Calculations on gaseous SiOI2 (name: diiodooxosilicon) with CCSD(T)//ωB97X-D3(BJ) (remark: not checked against measurements) yield a vertical electron affinity EA_v of 0.77 eV, an adiabatic electron affinity E_ea of 2.15 eV and a first VDE of the corresponding monoanion of 2.99 eV.